Computed values

Crystal; Method; Shortest distance across [Å]; Interface dipole [eV]
Pnnm CuSe2(010) on F-43m ZnS(100); r2SCAN+rVV10; 2.54; -0.49